{"compound": "bare (110)-oriented molybdenum surface", "system": "surface Mo atom (bonded to H and 10 Mo; level with the adsorbate-free surface's top heavy atom; one of 4 alike) beside reacted H2S (split into S (on Mo) and 2 × H (on Mo)), adsorbate coverage of 0.89 per nm²", "method": "r²SCAN on r²SCAN+rVV10 geometries", "remark": "other products may be lower", "ground-state partial charge on Mo from Bader analysis [e]": 0.13, "Bader charge on Mo in the core-hole state, including the charge of the hole [e]": -0.32}